We ran DFT-PBEsol on cubic zinc telluride ((001) in-plane biaxial strain of +0.8%) and found that its theoretical band gap is 1.19 eV. Measurements on unstrained ZnTe (zincblende, F-43m) find a band gap of 2.28 eV (300 K).

We ran DFT-PBE on Zr2HfCN2 (#139) and found that its theoretical band gap is 0.00 eV.

We ran DFT (LDA) on rock-salt MgS (Fm-3m) and found that its theoretical band gap is 2.66 eV.

We ran DFT (r2SCAN) on hexagonal close-packed lanthanum ((10-10) in-plane biaxial strain of -2.25%) and found that its theoretical band gap is 0.00 eV. Experimentally, unstrained La (fcc, Fm-3m) has a band gap of 0 eV (a metal, no gap).